DFT results

* VNi6Sn (space group P4/mmm): r2SCAN (remark: without LO-TO splitting) highest zone-center phonon frequency 293 cm⁻¹
* TlScF6 (space group R-3): PBEsol (remark: doubtful: two programs disagree under PBEsol) lowest optical phonon at the zone centre (negative if imaginary) 79.23 cm⁻¹
* BSe (space group R-3m), at 1.5 GPa: HSE06+D3(BJ) theoretical smallest direct gap 3.847 eV
* CaLaIrIn (space group Amm2): HSE06 (remark: without LO-TO splitting) highest zone-center phonon frequency 175 cm⁻¹
* monoclinic Al2GaInN4 (space group No. 8): r2SCAN formation energy -0.9 eV per atom
* ZrTa3Al2C2 (space group P3m1): PET-OMAD-S (machine-learned potential) shear modulus (Hill average) 110.4 GPa, Young's modulus (Hill average) 270.9 GPa, elastic constant C11 294.4 GPa, elastic constant C12 84.25 GPa, elastic constant C13 107.6 GPa, elastic constant C33 300.1 GPa
* rhombohedral YAg2RbCl6 (space group No. 148), on the lattice of KAg2YCl6: r2SCAN static dielectric constant 6
* orthorhombic SnCdCu2Se2S2 (space group No. 42): r2SCAN+D3(BJ)+SOC volume 22 Å³ per atom
* Si2GeSn (space group Fmm2), at 2 GPa: PBEsol volume 24 Å³ per atom
* orthorhombic Al3W3Nb2TaTi3 (space group No. 44), -1% biaxial strain in the (001) plane: r2SCAN energy relative to the unstrained cell 1.648 meV/atom, mean in-plane stress, positive in tension -1.599 GPa
* tetragonal Sr3CaS4 (space group No. 123), +3% biaxial strain in the (100) plane, other dimensions held: r2SCAN+D3(BJ)-ATM static dielectric constant 13
* monoclinic zirconium trisulfide (space group No. 11), -1% uniaxial strain along [100]: GFN1-xTB (tight binding) (remark: doubtful: it relaxed to a cell whose proportions differ from the given one's by over 8%) volume 19 Å³ per atom